Calculated properties

compound & symmetry & system & theory & remark & surface energy [J/m²] \\
\hline
Pb2ZrTiO6 (lead zirconate titanate 50/50) & #38 & (010) surface, 8.0 Å thin film & LDA & doubtful: it includes the strain energy of another functional's geometry & 1.07 \\
rock-salt calcium monoselenide (110) surface & - & 10.5 Å thin film & LDA & doubtful: it includes the strain energy of another functional's geometry & 1.00 \\
NbMo2 (100) surface & #69 & 8.0 Å thin film & PBEsol & doubtful: it includes the strain energy of another functional's geometry & 3.41 \\
Ni2InSb (100) surface & #31 & 7.6 Å thin film & PBE & doubtful: it includes the strain energy of another functional's geometry & 0.90 \\
Hf3Ge2 (100) surface & #127 & 7.1 Å thin film & r2SCAN & doubtful: it includes the strain energy of another functional's geometry & 2.31 \\
Ag2S (silver(I) sulfide) & #63 & (010) surface, 6.9 Å thin film & r2SCAN & - & 0.25 \\
ScLuO3 (001) surface & #12 & 17.6 Å thin film & PBEsol & - & 1.02 \\
PtCu4 (10-11) surface & #166 & 4.5 Å thin film & MEAM (force field) & - & 1.41 \\
Zr4CN3 (010) surface & #12 & 6.4 Å thin film & PBEsol & - & 2.88 \\
β-PdCu (110) surface & - & 10.7 Å thin film & r2SCAN & doubtful: it includes the strain energy of another functional's geometry & 1.61 \\
GeHfO4 & P21/m & (010) surface, 7.8 Å film & PBEsol & - & 0.56 \\
PtCu2 (010) surface & #11 & 6.7 Å thin film & PBEsol & - & 2.05 \\
CdHgZnSe3 & P3m1 & (11-20) surface, 8.4 Å film & PBEsol & - & 0.26 \\
K3BrI2 & P-3m1 & (10-10) surface, 8.6 Å film & PET-OMat-S (machine-learned potential) & - & 0.20 \\
NiSi2 & Fm-3m & (110) surface, 7.6 Å film & PBE & doubtful: it includes the strain energy of another functional's geometry & 1.13 \\
Co2Cu (100) surface & #139 & 6.4 Å thin film & MEAM (force field) & - & 1.86 \\
CoNiRu (010) surface & #44 & 8.8 Å thin film & PBEsol & - & 3.22 \\
MgS2 & R-3m & (11-20) surface, 7.9 Å film & r2SCAN & doubtful: it includes the strain energy of another functional's geometry & 0.66 \\
CSi3 (11-20) surface & #156 & 8.4 Å thin film & PBEsol & - & 0.73 \\
Li2MgTl & Fm-3m & (110) surface, 7.1 Å film & optB86b-vdW & doubtful: it includes the strain energy of another functional's geometry & 0.73 \\
ScTlSe2 (11-20) surface & #166 & 5.8 Å thin film & PBEsol & - & 0.67 \\
NaNO2 & Imm2 & (010) surface, 13.7 Å film & PBE & - & 0.31 \\
VMoN2 (10-10) surface & #194 & 4.8 Å thin film & PBE & - & 2.32 \\
OsS2 (osmium(IV) sulfide) & #58 & (100) surface, 18.0 Å thin film & PBE & doubtful: it includes the strain energy of another functional's geometry & 2.07 \\